Calculated properties

BaMoF7 (P21/m) | r²SCAN+U | electrons per atom (filled shells, Ba 5p) 6.0 | band centre from the valence band top (filled shells, Ba 5p) -10.71 eV | electrons per atom (filled shells, Mo 4d) 3.1 | band centre from the valence band top (filled shells, Mo 4d) -5.36 eV | electrons per atom (filled shells, F 2p) 5.6 | band centre from the valence band top (filled shells, F 2p) -4.05 eV
RbLiPbI4 (P2_1/m, monoclinic) | r²SCAN+rVV10 | electrons per atom (filled shells, Rb 4p) 6.0 | band centre from the valence band top (filled shells, Rb 4p) -10.09 eV | electrons per atom (filled shells, Pb 6s) 2.0 | band centre from the valence band top (filled shells, Pb 6s) -6.96 eV | electrons per atom (filled shells, Pb 6p) 1.5 | electrons per atom (filled shells, I 5p) 5.5
Zr5Pt3 (P6_3/mcm, hexagonal) | r²SCAN | electrons per atom (filled shells, Zr 4d) 3.0 | band centre from the Fermi level (filled shells, Zr 4d) -2.16 eV | electrons per atom (filled shells, Pt 5d) 8.8 | band centre from the Fermi level (filled shells, Pt 5d) -4.09 eV
ScNiPtGa (P-3m1, trigonal) | r²SCAN | electrons per atom (filled shells, Ga 4s) 1.3 | band centre from the Fermi level (filled shells, Ga 4s) -7.00 eV | electrons per atom (filled shells, Ga 4p) 2.4 | band centre from the Fermi level (filled shells, Ga 4p) -3.49 eV
CuMn2Se2S2 (F-43m, cubic) | r²SCAN | electrons per atom (filled shells, S 3p) 4.8 | band centre from the Fermi level (filled shells, S 3p) -3.73 eV
SrGeN2 (P2_1/c, monoclinic) | r²SCAN | electrons per atom (filled shells, Ge 4s) 0.9 | band centre from the valence band top (filled shells, Ge 4s) -9.74 eV | electrons per atom (filled shells, Ge 4p) 1.2 | band centre from the valence band top (filled shells, Ge 4p) -3.50 eV | electrons per atom (filled shells, N 2p) 4.5 | band centre from the valence band top (filled shells, N 2p) -1.85 eV
BaAuGa2Ge (P4mm, tetragonal) | r²SCAN | electrons per atom (filled shells, Ga 4p) 2.3 | band centre from the Fermi level (filled shells, Ga 4p) -3.00 eV | electrons per atom (filled shells, Ge 4s) 1.6 | band centre from the Fermi level (filled shells, Ge 4s) -8.07 eV | electrons per atom (filled shells, Ge 4p) 2.9 | band centre from the Fermi level (filled shells, Ge 4p) -3.05 eV
SrCaP2 (P-62m, hexagonal) | r²SCAN+rVV10 | electrons per atom (filled shells, P 3p) 4.5 | band centre from the valence band top (filled shells, P 3p) -2.39 eV